Calculated properties

| crystal | case | functional | result |
|---|---|---|---|
| gas-phase Al(CH3CH(CH3)O)(CH3)2 + CH3CH2OH → Al(CH3CH2O)(CH3)2 + CH3CH(CH3)OH | - | ωB97X-D3(BJ) | Al-O distance (new bond in the first product) 1.70 Å; Al-O Mayer bond order (new bond in the first product) 1.14; Hirshfeld charge on the Al in the first product 0.61 e; H-O distance (new bond in the second product) 0.96 Å; H-O Mayer bond order (new bond in the second product) 0.98 |
| product complex of the gas-phase ligand exchange Al(CH3CH(CH3)O)(CH3)2 + In(CH3)3 → Al(CH3)3 + In(CH3CH(CH3)O)(CH3)2 | spin multiplicity 1 | ωB97X-D3(BJ) | Al-O distance (bond that the reaction breaks) 1.82 Å; Al-O Mayer bond order (bond that the reaction breaks) 0.72; In-C distance (bond that the reaction breaks) 2.39 Å; In-C Mayer bond order (bond that the reaction breaks) 0.48; Al-C distance (bond that the reaction forms) 2.13 Å; Al-C Mayer bond order (bond that the reaction forms) 0.65 |